r2SCAN ΔSCF on r2SCAN+rVV10 geometries predicts that a Mg atom (in C5H5Mg; bonded to 5 C, and to 2 Cl of the surface) of reacted MgCp2 (turned into C10H10ClMg (with Cl from the slab, on Cl and Si)) on Si0.5Ge0.5(100)(2×1) surface with one chlorine atom bonded to each end of every dimer (at a coverage of 0.82/nm²) (remark: its lab check passed, but had no case like this; one random arrangement of the alloy; its calibration, in a metal, may not carry over; other products may be lower) has a core-level Mg 2p3/2 binding energy (from the vacuum level of the adsorbate-free surface, calibrated to one measured line) of 56.28 eV.